Calculated properties

At the MACE-MPA-0 (machine-learned potential) level, TiSn3S8 (R-3m) (under biaxial strain of -1% in the (11-20) plane) shows an E_strain of 1.446 meV atom⁻¹ and an average in-plane stress (tensile positive) of -1.024 GPa.